First-principles data

Q: What does r2SCAN+rVV10 give for a Hf3ScS6(10-1) slab [C2/m]?
A: The electron work function is 3.99 eV.